DFT results

[HSE06] zincblende SiC, substitutional Li impurity at the Si site, charge -1, 2 unpaired electrons (remark: rough, as its electronic state depends on the k-points): nearest-neighbor Li–C distance = 1.97 Å, k_stretch(Li–C) for the nearest C = 4.6 eV/Å², 2nd shortest Li-C interatomic distance around Li = 1.98 Å, Li–C stretching force constant for the 2nd nearest C atom = 3.7 eV/Å², 3rd to 4th shortest Li–C interatomic distance = 2.13 Å, radial force constant per pair for the 3rd to 4th shortest Li–C distances = 2.1 eV/Å²